Calculated properties

PdSi₂ (Fm3̄m), with the lattice vectors of NiSi₂ by GGA-PBEsol => N(E) within ~0.2 eV of E_F 0.284 states/eV per atom, mean magnitude of the group velocity on the Fermi surface 5.972 10⁵ m/s
full-Heusler HfPd₂Sn, (001)-plane biaxial strain: -1.6% by r²SCAN+D3(BJ)+SOC => N(E) within ~0.2 eV of E_F 0.369 states/eV per atom, mean magnitude of the group velocity on the Fermi surface 5.428 10⁵ m/s, strain energy -0.924 meV atom⁻¹, mean in-plane normal stress in the tension-positive convention 0.447 GPa
Ga₅PBi₃Sb (R3m) by GGA-PBEsol => N(E) within ~0.2 eV of E_F 0.119 states/eV per atom
MgHf₃C (Pm3̄m) by BLYP => N(E) within ~0.2 eV of E_F 0.457 states/eV per atom
YScAu₂Ge₂ (P3m1) by rev-vdW-DF2 (remark: doubtful: the average over energy may be far from the value at the Fermi level itself, and can even change the other way) => N(E) within ~0.2 eV of E_F 0.292 states/eV per atom
chromium monogermanide (P2₁3) by rev-vdW-DF2 => N(E) within ~0.2 eV of E_F 0.990 states/eV per atom, degree of spin polarisation around E_F 40.60 %, maximum atom-resolved spin moment 0.989 Bohr magnetons
BaAgGaSn₂ (I4mm) by WC => N(E) within ~0.2 eV of E_F 0.338 states/eV per atom
Pt₅Tl (Cmmm) by GAM => N(E) within ~0.2 eV of E_F 1.079 states/eV per atom
ZrFe₂Ga (Fm3̄m), with the lattice vectors of TiFe₂Ga by DFT-LDA (remark: doubtful: a control may not isolate what it is meant to, or may not be quite as described) => N(E) within ~0.2 eV of E_F 1.119 states/eV per atom, mean magnitude of the group velocity on the Fermi surface 2.122 10⁵ m/s, degree of spin polarisation around E_F -48.88 %, maximum atom-resolved spin moment 0.352 Bohr magnetons
LaAgGa₂Al (Imm2) by SCAN => N(E) within ~0.2 eV of E_F 0.240 states/eV per atom
LaRhSiN (P4/nmm) by GGA-PBEsol => N(E) within ~0.2 eV of E_F 0.377 states/eV per atom, Hill shear modulus 76.94 GPa, polycrystalline Young's modulus (Hill) 199.1 GPa, single-crystal elastic constant C11 224.9 GPa, single-crystal elastic constant C12 117.6 GPa, single-crystal elastic constant C13 115.0 GPa
Cd₂Sn₂S₃Te (Amm2) by r²SCAN+rVV10 (remark: doubtful: it relaxed to a cell whose proportions differ from the given one's by over 8%) => N(E) within ~0.2 eV of E_F 0.069 states/eV per atom
YbPd₂Si₂ (I4/mmm), with the lattice vectors of YbNi₂Si₂ by r²SCAN+rVV10 (remark: doubtful: the average over energy may be far from the value at the Fermi level itself, and can even change the other way) => N(E) within ~0.2 eV of E_F 1.050 states/eV per atom
SnCd4Se2Te3 (R3m) by GGA-PBEsol => N(E) within ~0.2 eV of E_F 0.139 states/eV per atom
Zr₂TiN₃ (Immm) by DFT-LDA => N(E) within ~0.2 eV of E_F 0.406 states/eV per atom
4H-metallic silver, (0001) in-plane biaxial strain of +2%, no out-of-plane cell relaxation by optB88-vdW => N(E) within ~0.2 eV of E_F 0.279 states/eV per atom, mean magnitude of the group velocity on the Fermi surface 13.84 10⁵ m/s, mean in-plane normal stress in the tension-positive convention 4.481 GPa
ScZrN (P-6m2), -0.75% biaxial strain in the (11-20) plane by r²SCAN => N(E) within ~0.2 eV of E_F 0.329 states/eV per atom, strain energy 1.549 meV atom⁻¹, mean in-plane normal stress in the tension-positive convention -2.116 GPa
cubic Laves phase NdIr₂ by r²SCAN => N(E) within ~0.2 eV of E_F 1.716 states/eV per atom, degree of spin polarisation around E_F 76.68 %, maximum atom-resolved spin moment 2.981 Bohr magnetons
Nb₂MoRu₄Ir (P4/mmm) by HSE => N(E) within ~0.2 eV of E_F 0.753 states/eV per atom
MgYCu₄ (F4̄3m) by r²SCAN => N(E) within ~0.2 eV of E_F 0.416 states/eV per atom
TiNbAgAl₅ (P4/mmm) by HISS => N(E) within ~0.2 eV of E_F 0.474 states/eV per atom
1T-palladium diselenide (P3̄m1), +2% [0001] uniaxial strain by WC => N(E) within ~0.2 eV of E_F 0.412 states/eV per atom, mean magnitude of the group velocity on the Fermi surface 4.894 10⁵ m/s
Ti₂CuGe (P4/mmm) by optPBE-vdW => N(E) within ~0.2 eV of E_F 1.019 states/eV per atom, mean magnitude of the group velocity on the Fermi surface 2.525 10⁵ m/s
HfSeTe (P3̄m1) by HISS => N(E) within ~0.2 eV of E_F 0.133 states/eV per atom